Computed values

When Co diffusion along the Σ13 (31-40)[0001] symmetric tilt grain boundary in hcp Ru is calculated with RPBE (remark: the same calculation in r2SCAN missed its lab check), the diffusion barrier of the Co_RuV_Ru pair along [0001] is 1.47 eV, the diffusion barrier of the Co_RuV_Ru pair along [57̄20] is 1.80 eV, the Em^[0001] (Co interstitial/interstitialcy) is 1.64 eV and the Em^[57̄20] (Co interstitial/interstitialcy) is 1.81 eV. When Co diffusion along the coincidence interface of Ru(0001) with β-Si3N4(0001) (matched at 25:3 surface cells, rotated by 30°, Si3N4 strained by 2.6% and 2.6%) is calculated with RPBE (remark: the same calculation in r2SCAN missed its lab check; an idealized interface), the diffusion barrier of the Co_RuV_Ru pair along [21̄1̄0] is 2.49 eV, the diffusion barrier of the Co_RuV_Ru pair along [011̄0] is 2.49 eV, the Em^[21̄1̄0] (Co interstitial/interstitialcy) is 1.64 eV and the Em^[011̄0] (Co interstitial/interstitialcy) is 1.64 eV.